Computed values

| compound | system | theory | remark | q_Bader(reacting Si) at the TS [e] | q_Bader(reacting O) at the TS [e] | q_Bader(reacting P) at the TS [e] | q_Bader(reacting F) at the TS [e] |
|---|---|---|---|---|---|---|---|
| amorphous SiO2 with 4.1 OH per nm² | etch step (*O)2SiF2 + PF3(g) → (*O)SiF3 + *OPF2 (PF3 breaking the Si-O back bond; once the site has reacted with 1 HF), at the Si that starts bonded to F at 1.57, F at 1.58, O at 1.60 and O at 1.61 Å, whose 1.61 Å bond breaks, 1.45 nm² cell | r2SCAN+rVV10 | one patch of a glass that a learned potential made; one site of one small amorphous model; the surface is metastable, as it has a lower form; charges from the smooth valence density | 3.29 | -1.52 | 2.24 | -0.82 |